Simulation summary

crystal  system  functional  remark  result
the aqueous reaction H2O2 + H14OSi9 (SMILES O[Si]12[SiH2][SiH]3[SiH2][SiH]([SiH2][SiH]1[SiH2]3)[SiH2]2) → H2O + H14O2Si9 (SMILES O[Si]12O[SiH]3[SiH2][SiH]([SiH2][SiH]([SiH2]3)[SiH2]1)[SiH2]2)  undissociated molecules at 1 mol/L in pure water, no explicit solvent  ωB97M-V/SMD//B3LYP-D4  checked against only a few measurements  Gibbs energy of reaction at 25 °C -506.4 kJ/mol; electronic energy of reaction -523.0 kJ/mol
isolated neutral Ca–Xe atom pair  lowest electronic state found, relative to the separated-atom limit  scalar-relativistic LDA  not checked against measurements  interaction energy (2 Å apart) 6.579 eV; interaction energy (2.2 Å apart) 3.340 eV; interaction energy (2.4 Å apart) 1.701 eV; interaction energy (2.6 Å apart) 0.885 eV; interaction energy (2.8 Å apart) 0.473 eV; interaction energy (3 Å apart) 0.252 eV